NiAl (Pm-3m, no. 221), bromine diffusing interstitially, highest-energy transition state of 3D migration, Br with 2 Ni and 3 Al neighbors, host Al off-site
functional: r2SCAN meta-GGA
minimum Br-Ni distance: 2.15 Å
minimum Br-Al distance: 2.19 Å
off-centre distance of bromine from the closest ideal aluminum site (vacated): 1.34 Å
Br jump distance: 1.30 Å